First-principles data

| Crystal | Space group | Method | E$_{f}$ [eV per atom] |
|---|---|---|---|
| Ca$_{4}$Pd$_{2}$AgAu | R$\bar{3}$m, #166 | r²SCAN | -0.61 |
| Cs$_{2}$CePm$_{2}$Se$_{6}$ | C2/m, #12 | r²SCAN+rVV10 | -1.97 |
| MgRhSi | Pnma, #62 | r²SCAN | -0.74 |
| MgNi$_{3}$As$_{2}$ | C2/m, #12 | r²SCAN | -0.38 |
| NaGd(SeO$_{4}$)$_{2}$ | P$\bar{1}$, #2 | r²SCAN | -1.65 |
| CaBiGaO$_{5}$ | C2/c, #15 | r²SCAN | -1.93 |
| BaPa2N4 | Fd-3m | r²SCAN | -1.74 |
| ordered Rb$_{2}$Te$_{0.5}$S$_{0.5}$ | P4/mmm, #123 | r²SCAN+rVV10 | -1.19 |
| Nb$_{4}$MoFe | P4/mmm, #123 | r²SCAN | -0.02 |
| InGa9Al2 | P4/mmm | r²SCAN | 0.13 |
| Ca3Pt2Zn2As4 | P-3m1 | r²SCAN | -0.97 |
| ScAg$_{4}$Zn$_{5}$ | P4/mmm, #123 | r²SCAN | -0.10 |
| Hf$_{3}$PdSb$_{7}$ | Pnma, #62 | r²SCAN | -0.47 |
| ordered AgHg$_{0.5}$Zn$_{0.5}$F$_{3}$ | P2$_{1}$/c, #14 | r²SCAN | -1.71 |
| SrZr$_{4}$Te$_{8}$ | C2/m, #12 | r²SCAN+rVV10 | -1.18 |
| K2ErPuTe4 | P2/m | r²SCAN+rVV10 | -1.55 |